Simulation summary

Crystal  Space group  System  Theory  Result  measured
GaAl2BN4  P3m1, no. 156  -  DFT-PBE  lattice parameter a 3.027 Å; unit-cell edge length c 9.866 Å; mass density 4.040 g/cc; mean nearest-neighbour (NN) spacing 1.781 Å  -
Pd2Ni2GeSi3  Pm  -0.75% biaxial strain in the (010) plane  DFT (r2SCAN)  lattice parameter a 5.404 Å; b 3.445 Å; unit-cell edge length c 5.882 Å; mass density 7.386 g/cc; mean nearest-neighbour (NN) spacing 2.358 Å; min. Ge–1NN distance 2.398 Å  -
NaLi2F3  I4/mmm  -  DFT-PBE  lattice parameter a 3.096 Å; unit-cell edge length c 12.76 Å; mass density 2.550 g/cc; mean nearest-neighbour (NN) spacing 2.011 Å; min. Na–1NN distance 2.189 Å; first-shell Na bond distance (max.) 2.243 Å  -
TaWS4  P-6m2  -  PBE+D3(BJ)  lattice parameter a 3.228 Å; unit-cell edge length c 12.02 Å; mass density 7.546 g/cc; mean nearest-neighbour (NN) spacing 2.437 Å  -
Pt3SSe5  P3m1, no. 156  -0.5% strain applied along the [11-20] axis  PBE+D3(BJ)  lattice parameter a 3.740 Å; unit-cell edge length c 14.37 Å; mass density 9.685 g/cc; mean nearest-neighbour (NN) spacing 2.499 Å; min. Se–1NN distance 2.506 Å; first-shell Se bond distance (max.) 2.521 Å  -
Co5Ni  P2/m, no. 10  -  DFT-PBEsol  lattice parameter a 4.252 Å; b 2.442 Å; unit-cell edge length c 5.995 Å; mass density 9.427 g/cc; mean nearest-neighbour (NN) spacing 2.435 Å; cell angle beta (conventional cell) 90.26 degrees  -
Sr2AlSbO6  Fm-3m  at 20 GPa  DFT-PBE  lattice parameter a 7.602 Å; mass density 6.349 g/cc; mean nearest-neighbour (NN) spacing 2.032 Å; min. Sb–1NN distance 1.944 Å; first-shell Sb bond distance (max.) 1.944 Å; volume change -9.791 %  -
Ga2AlP3  I-4m2, no. 119  (110)-plane biaxial strain: +1%  DFT-PBEsol  lattice parameter a 3.856 Å; unit-cell edge length c 16.49 Å; mass density 3.514 g/cc; mean nearest-neighbour (NN) spacing 2.366 Å; min. P–1NN distance 2.364 Å; first-shell P bond distance (max.) 2.371 Å  -
KLaZrTiO6  P2/m, no. 10  -  DFT-PBE  lattice parameter a 5.618 Å; b 4.066 Å; unit-cell edge length c 5.809 Å; mass density 5.170 g/cc; mean nearest-neighbour (NN) spacing 2.135 Å; cell angle beta (conventional cell) 90.40 degrees  -
WMoS3Se  -  two-dimensional crystal  DFT-PBEsol  lattice parameter a 3.177 Å; b 5.494 Å; mean nearest-neighbour (NN) spacing 2.412 Å; z_max − z_min of the atomic positions 3.278 Å  -
ScHf5  P-62m, no. 189  under an applied pressure of 4 GPa  DFT-PBE  lattice parameter a 5.496 Å; unit-cell edge length c 4.986 Å; mass density 11.94 g/cc; mean nearest-neighbour (NN) spacing 3.090 Å; min. Hf–1NN distance 3.086 Å; first-shell Hf bond distance (max.) 3.222 Å  -
Sm4V3B6  R-3m, no. 166  -  DFT-PBE  lattice parameter a 5.502 Å; unit-cell edge length c 22.01 Å  -
PtPdSi  Pm, no. 6  (001)-plane biaxial strain: +2.25%  DFT-PBEsol  lattice parameter a 6.531 Å; b 3.599 Å; unit-cell edge length c 6.373 Å; mass density 12.76 g/cc; mean nearest-neighbour (NN) spacing 2.424 Å; min. Pt–1NN distance 2.358 Å  -
WMoS2Se2  Pm, no. 6  (001)-plane biaxial strain: -0.5%  PBE+D3(BJ)  lattice parameter a 5.532 Å; b 3.198 Å; unit-cell edge length c 12.54 Å; mass density 7.513 g/cc; mean nearest-neighbour (NN) spacing 2.441 Å; min. Mo–1NN distance 2.398 Å  -
GaIn3N4  P3m1, no. 156  -  DFT-PBEsol  lattice parameter a 3.448 Å; unit-cell edge length c 11.24 Å; mass density 6.747 g/cc; mean nearest-neighbour (NN) spacing 2.072 Å; min. N–1NN distance 1.928 Å; first-shell N bond distance (max.) 2.178 Å  -
FePt2Ni3  P4/mmm  +2% biaxial strain in the (001) plane  DFT-PBEsol  lattice parameter a 2.688 Å; unit-cell edge length c 10.27 Å; mass density 13.92 g/cc; mean nearest-neighbour (NN) spacing 2.524 Å; min. Pt–1NN distance 2.595 Å; first-shell Pt bond distance (max.) 2.688 Å  -
CuZn2ScSe4  I-42m  -1% biaxial strain in the (001) plane  DFT-PBE  lattice parameter a 5.664 Å; unit-cell edge length c 11.94 Å; mass density 4.812 g/cc; mean nearest-neighbour (NN) spacing 2.473 Å; min. Zn–1NN distance 2.482 Å; first-shell Zn bond distance (max.) 2.482 Å  -
Ti2IrPdSi4  Pm, no. 6  (001)-plane biaxial strain: +1.5%  DFT (r2SCAN)  lattice parameter a 4.847 Å; b 3.955 Å; unit-cell edge length c 6.214 Å; mass density 7.183 g/cc; mean nearest-neighbour (NN) spacing 2.470 Å; min. Si–1NN distance 2.416 Å  -
thenardite (Na2SO4)  Fddd, no. 70  +2% strain applied along the [100] axis  DFT (LDA)  lattice parameter a 5.878 Å; b 9.493 Å; unit-cell edge length c 12.03 Å; mass density 2.810 g/cc; mean nearest-neighbour (NN) spacing 1.709 Å; min. Na–1NN distance 2.272 Å  Na2SO4 (oF56, Fddd): a = 5.86 Å (on the paper's own axes); unstrained Na2SO4 (thenardite, Fddd): density 2.67 g/cm³ (specific gravity)
Mo3Ru6Co  P3m1  -0.75% biaxial strain in the (0001) plane  DFT-PBEsol  lattice parameter a 2.689 Å; unit-cell edge length c 21.67 Å; mass density 11.66 g/cc; mean nearest-neighbour (NN) spacing 2.616 Å; min. Co–1NN distance 2.517 Å; first-shell Co bond distance (max.) 2.689 Å  -
rock-salt ScAs  -  -  DFT-PBE  lattice parameter a 5.489 Å; mass density 4.814 g/cc; mean nearest-neighbour (NN) spacing 2.745 Å  a = 5.487 Å (NaCl type)
Y6FeCo3Ni14  R3m, no. 160  -  DFT-PBE  lattice parameter a 4.970 Å; unit-cell edge length c 48.63 Å  -
Ti2S3Se  P3m1  at 1 GPa  PBE+D3(BJ)  lattice parameter a 3.371 Å; unit-cell edge length c 11.38 Å; mass density 4.017 g/cc; mean nearest-neighbour (NN) spacing 2.423 Å; mean Ti-site bond distance (CN = 6) 2.438 Å  -
CuGe3Te4  Cmmm, no. 65  -0.8% strain applied along the [001] axis  DFT-PBE  lattice parameter a 8.296 Å; b 11.75 Å; unit-cell edge length c 4.117 Å; mass density 6.555 g/cc; mean nearest-neighbour (NN) spacing 2.888 Å; min. Ge–1NN distance 2.923 Å  -